{"compound": "hydroxylated α-Al2O3(0001), with 15.3 bridging OH per nm²", "system": "band of the O-H stretch of weakly hydrogen-bonded OH bonded to two Al (3 modes per cell) at the reacting site after the step O-H* + HfI4 → O-HfI3* + HI, 1.4 nm² cell", "method": "PBEsol", "remark": "not checked against measurements; the product may have lower forms; rough, from few k-points", "in-plane infrared intensity Ix + Iy per cell [km/mol]": 730}
{"compound": "α-cristobalite SiO₂(101) with a single-silanol density of 4.9 nm⁻²", "system": "band of the rock of CH3 bonded to C (mixed with the C-C stretch of CH3 bonded to C; the 2nd highest in wavenumber of 3 such; 2 modes per cell) at the reacting site after the step O-HfCl3* + iPrOH → O-HfCl2(OiPr)* + HCl (earlier: HfCl4 binds at O-H and loses Cl as HCl), slab model with a cell area of 1.6 nm²", "method": "r²SCAN+rVV10", "remark": "not checked against measurements; the product may have lower forms", "IR intensity per cell with the field normal to the surface [km/mol]": 4.8}
{"compound": "(2×1)-reconstructed Si(100) surface with each dimer atom capped by a single H", "system": "band of the N-C stretch of CH2 bonded to C and N (mixed with the N-C stretch of CH3 bonded to N; the higher in wavenumber of 2 such; 3 modes per cell) at the reacting site after the step Si-H* + Hf(NEtMe)4 → Si-Hf(NEtMe)3* + HNEtMe, slab model with a cell area of 1.2 nm²", "method": "PBEsol", "remark": "not checked against measurements; the product may have lower forms; rough, from few k-points", "in-plane infrared intensity Ix + Iy per cell [km/mol]": 68}
{"compound": "Mo(110) with no preadsorbed species", "system": "band of the bend of CH bonded to two C and two Mo (mixed with the C-C stretch of C bonded to three C and Mo; one mode per cell) at the reacting site after the step Pt(MeCp)Me3 → Pt(MeCp)Me2* + Me*, slab model with a cell area of 1.1 nm²", "method": "r²SCAN+rVV10", "remark": "not checked against measurements; other bonds also changed, which the equation doesn't show; the product may have lower forms", "IR intensity per cell with the field normal to the surface [km/mol]": 0.2}
{"compound": "NH₂/NH-terminated β-Si₃N₄(0001) (6.0 NH₂ nm⁻², 6.0 NH nm⁻²)", "system": "band of the umbrella of CH3 bonded to N (mixed with the antisymmetric deformation of CH3 bonded to Si; 2 modes per cell) at the reacting site after the step N-H* + SiMe3(NMe2) → N-SiMe2(NMe2)* + CH4, slab model with a cell area of 1.5 nm²", "method": "PBEsol", "remark": "not checked against measurements; the product may have lower forms; rough, from few k-points", "in-plane infrared intensity Ix + Iy per cell [km/mol]": 3.5}
{"compound": "Ru(0001) with no preadsorbed species", "system": "band of the antisymmetric C-H stretch of CH3 bonded to three Ru (2 modes per cell) at the reacting site after the step InMe3 → InMe2* + Me*, slab model with a cell area of 1.0 nm²", "method": "r²SCAN+rVV10", "remark": "not checked against measurements; the product may have lower forms", "IR intensity per cell with the field normal to the surface [km/mol]": 0.1}
{"compound": "Ir(111) with no preadsorbed species", "system": "band of the symmetric Si-C stretch of CH3 bonded to Si (one mode per cell) at the reacting site before the step Cl* + SiMe3* → SiMe3Cl (earlier: SiMe3Cl dissociates at its bond to Cl), slab model with a cell area of 1.0 nm²", "method": "PBEsol", "remark": "not checked against measurements", "IR intensity per cell with the field normal to the surface [km/mol]": 7.5}
{"compound": "InGaZnO₄ (amorphous, surface OH: 6.9 nm⁻²)", "system": "band of the rock of CH3 bonded to Al (the higher in wavenumber of 2 such; 2 modes per cell) at the reacting site before the step O-H* + O-AlMe2* → (O)2AlMe* + CH4 (earlier: AlMe3 monomer binds at O-H and loses Me as CH4), slab model with a cell area of 1.2 nm²", "method": "r²SCAN+rVV10", "remark": "not checked against measurements; one small patch, and a learned potential made the glass; noisy force constants", "IR intensity per cell with the field normal to the surface [km/mol]": 27}
{"compound": "pristine m-HfO₂(-111) surface", "system": "band of the antisymmetric C-H stretch of CH3 bonded to N (the 3rd highest in wavenumber of 3 such; 2 modes per cell) at the reacting site after the step SiMe2(NMe2)2 → SiMe2(NMe2)* + NMe2*, slab model with a cell area of 1.3 nm²", "method": "r²SCAN+rVV10", "remark": "not checked against measurements; the product may have lower forms", "IR intensity per cell with the field normal to the surface [km/mol]": 21}
{"compound": "bare Al(111)", "system": "band of the Mo-O stretch of O bonded to Al and Mo (one mode per cell) at the reacting site after the step MoO2Cl2 → MoOCl2* + O*, 1.1 nm² cell", "method": "r²SCAN+rVV10", "remark": "not checked against measurements; the product may have lower forms", "IR intensity per cell with the field normal to the surface [km/mol]": 18}
{"compound": "Ge(100)-(2×1) surface made up of H–Ge–Ge–OH dimers with all OH groups on one side of the row", "system": "band of the Hf-O stretch of O bonded to Ge and Hf (mixed with the motion of the slab's own bonds; Ge-O stretch of O bonded to Ge and Hf; 2 modes per cell) at the reacting site after the step O-H* + Hf(NEtMe)4 → O-Hf(NEtMe)3* + HNEtMe, slab model with a cell area of 1.3 nm²", "method": "r²SCAN+rVV10", "remark": "not checked against measurements; the product may have lower forms", "IR intensity per cell with the field normal to the surface [km/mol]": 3.8}